Simulation summary

1. Hf₅N₄ (I4/m, tetragonal): r²SCAN DOS at the Fermi level (SOC included) 0.45 per eV per atom, E_coh (SOC) 7.17 eV atom⁻¹
2. Cl₈Co₂Tl₃ (C2/m, monoclinic): r2SCAN+U+rVV10 DOS at the Fermi level (SOC included) 0.37 per eV per atom
3. Nb₂SnTa (P4/mmm, tetragonal): r²SCAN DOS at the Fermi level (SOC included) 0.71 per eV per atom
4. Ag₂BaGeTe₄ (I222, orthorhombic): r2SCAN+rVV10 DOS at the Fermi level (SOC included) 0.04 per eV per atom
5. Co₂PdPt₂ (C2/m, monoclinic): r²SCAN DOS at the Fermi level (SOC included) 0.76 per eV per atom
6. AgAu₂Mg₂ (P4/mbm, tetragonal): r²SCAN DOS at the Fermi level (SOC included) 0.31 per eV per atom
7. As₂Au₂CaLi₂ (R-3m, rhombohedral): r²SCAN DOS at the Fermi level (SOC included) 0.13 per eV per atom
8. CaPSn (P4/nmm, tetragonal): r2SCAN+rVV10 DOS at the Fermi level (SOC included) 0.22 per eV per atom